Q: What does GGA-PBEsol give for Na2I3BrF2 (space group I4mm) (remark: doubtful)?
A: The mean electronic relative permittivity is 3.803 and the long-wavelength refractive index (mean over directions) is 1.950.

Task: estimate the GGA-PBEsol result for ordered Mg$_{0.5}$Hg$_{0.5}$S$_{0.75}$Se$_{0.25}$ (space group #35) (remark: doubtful).
Answer: mean electronic relative permittivity 6.883 and long-wavelength refractive index (mean over directions) 2.624

Task: estimate the r²SCAN result for Mn$_{4}$Si$_{7}$ (space group #116) (uniaxial [001] strain of -1.6%) (remark: doubtful).
Answer: mean electronic relative permittivity 24.55 and long-wavelength refractive index (mean over directions) 4.955

Q: What does EV93 give for AgCdAsS4 (space group I-4)?
A: The mean electronic relative permittivity is 5.367 and the long-wavelength refractive index (mean over directions) is 2.317.

Q: What does GGA-PBEsol give for Al$_{3}$CuAs$_{2}$Te$_{2}$ (space group #115) (remark: doubtful)?
A: The mean electronic relative permittivity is 10.20 and the long-wavelength refractive index (mean over directions) is 3.194.

Task: estimate the r²SCAN result for C6H22Br4N2Sn (space group P-1).
Answer: mean electronic relative permittivity 2.809 and long-wavelength refractive index (mean over directions) 1.676

Q: What does GAM give for cubic perovskite barium metasilicate (remark: doubtful)?
A: The mean electronic relative permittivity is 5.062 and the long-wavelength refractive index (mean over directions) is 2.250.
Measurements on BaSiO3 (P212121) find a refractive index of 1.67.

Task: estimate the SOGGA11 result for FeC$_{6}$Si$_{2}$N$_{6}$ (space group #164).
Answer: mean electronic relative permittivity 3.736, long-wavelength refractive index (mean over directions) 1.933 and birefringence (extraordinary less ordinary index) -0.279

Task: estimate the r2SCAN+D3(BJ) result for silica (SiO$_{2}$) (space group #141).
Answer: mean electronic relative permittivity 1.819, long-wavelength refractive index (mean over directions) 1.349 and birefringence (extraordinary less ordinary index) -0.002
Experimentally, SiO2 (amorphous) has an electronic permittivity of 2.13 and a refractive index of 1.46 (infrared). Experimentally, SiO2 (quartz (amethyst), P3121) has a size of the birefringence of 0.009 (single crystal).

Task: estimate the LDA result for zincite (zinc oxide) (remark: doubtful).
Answer: mean electronic relative permittivity 5.337 and long-wavelength refractive index (mean over directions) 2.310
Experimentally, it has an electronic permittivity of 3.7 (wurtzite, 298 K) and a refractive index of 2.013 (zincite, at 589 nm).

Task: estimate the GGA-PBEsol result for Sr$_{4}$Sb$_{2}$Se (space group #139) (remark: doubtful).
Answer: mean electronic relative permittivity 10.39 and long-wavelength refractive index (mean over directions) 3.224

Task: estimate the GGA-PBEsol result for MgAg2SiS2Se2 (space group C2) (remark: doubtful).
Answer: mean electronic relative permittivity 6.815 and long-wavelength refractive index (mean over directions) 2.611

Task: estimate the GGA-PBEsol result for Ba3AsClBr2 (space group P4/mmm) (remark: doubtful).
Answer: mean electronic relative permittivity 5.695 and long-wavelength refractive index (mean over directions) 2.386

Q: What does HLE16 give for Zn$_{2}$PbO$_{3}$ (space group #71)?
A: The mean electronic relative permittivity is 5.124 and the long-wavelength refractive index (mean over directions) is 2.264.

Q: What does GGA-PBEsol give for FeBeSi (space group #107) (remark: doubtful)?
A: The mean electronic relative permittivity is 22.21 and the long-wavelength refractive index (mean over directions) is 4.713.

Q: What does GGA-PBEsol give for ordered Mg$_{0.5}$Zn$_{0.5}$PbTe$_{2}$ (space group #25) (remark: doubtful)?
A: The mean electronic relative permittivity is 9.341 and the long-wavelength refractive index (mean over directions) is 3.056.

Task: estimate the EV93 result for AlAgMg$_{2}$Se$_{4}$ (space group #121).
Answer: mean electronic relative permittivity 5.100 and long-wavelength refractive index (mean over directions) 2.258

Task: estimate the EV93 result for Al5P2As3 (space group I-4m2).
Answer: mean electronic relative permittivity 8.098 and long-wavelength refractive index (mean over directions) 2.846

Task: estimate the GGA-PBEsol result for NiFr$_{2}$H$_{4}$ (space group #139) (remark: doubtful).
Answer: mean electronic relative permittivity 3.492 and long-wavelength refractive index (mean over directions) 1.869

Q: What does GGA-PBEsol give for Y$_{2}$CuPSe$_{2}$ (space group #119) (remark: doubtful)?
A: The mean electronic relative permittivity is 8.265 and the long-wavelength refractive index (mean over directions) is 2.875.

Task: estimate the PBEsol+D3(BJ) result for rock salt potassium bromide (space group #225) (uniaxial [111] strain of +3%).
Answer: mean electronic relative permittivity 2.603, long-wavelength refractive index (mean over directions) 1.613 and birefringence (extraordinary less ordinary index) 0.004
Experiment gives unstrained KBr (Fm-3m) a refractive index of 1.53 (infrared window). Experiment gives unstrained KBr (NaCl type, Fm-3m) an electronic permittivity of 2.33.

Q: What does GGA-PBEsol give for SnSiO$_{3}$ (space group #160)?
A: The mean electronic relative permittivity is 6.930 and the long-wavelength refractive index (mean over directions) is 2.633.

Task: estimate the GGA-PBEsol result for Sn$_{2}$RbCsO$_{3}$ (space group #166) (remark: doubtful).
Answer: mean electronic relative permittivity 5.131 and long-wavelength refractive index (mean over directions) 2.265

Q: What does GGA-PBEsol give for ordered Hg$_{0.25}$Zn$_{0.75}$S (space group #156) ((0001) in-plane biaxial strain of +2%, no out-of-plane cell relaxation) (remark: doubtful)?
A: The mean electronic relative permittivity is 7.104 and the long-wavelength refractive index (mean over directions) is 2.665.